First-principles data

CaLaAlO<sub>4</sub> [No. 107] was studied in LDA, where its shear modulus equals 96 GPa and its Young's modulus of elasticity equals 244 GPa.